First-principles data

formula & system & method & E$_{vac}$ − E$_{F}$ [eV] \\
\hline
Ge$_{2}$S$_{3}$Te & nanosheet, under an in-plane biaxial strain of +0.8% & SCAN+rVV10 & 5.48 \\